DFT results

Within r²SCAN+rVV10, the (011) surface of antipolar orthorhombic (Pbca) HfO2 (long axis a, bare, lowest termination found) (remark: not checked against measurements) is found to have a surface energy of 2.19 J/m². Within r²SCAN+rVV10, the monoclinic ZrO2 (P21/c) (111) surface (with water at a chemical potential of -1.5 eV from a free molecule's energy at 0 K, lowest termination found) (remark: this method missed its lab check) is found to have a surface energy of 1.44 J/m². Within r²SCAN+rVV10, the monoclinic Hf0.5Zr0.5O2 (P21/c) (101) surface (with water at a chemical potential of -1.0 eV from a free molecule's energy at 0 K, lowest termination found) (remark: not checked against measurements) is found to have a surface energy of 2.01 J/m² and a water coverage of 0 H2O per nm².